r2SCAN+SOC gives Mo substituting for Zr (site 2 of 2) in SrHfZr2N4 (space group R3m) (1 in 8) an electronic DOS in a window of about ±0.4 eV centered on the Fermi energy of 0.213 states/eV per atom.
r2SCAN+SOC gives a neutral iridium-on-rhodium antisite defect in Y2IrRh (space group P4/mmm, tetragonal) (32-atom supercell) an electronic DOS in a window of about ±0.4 eV centered on the Fermi energy of 0.396 states/eV per atom.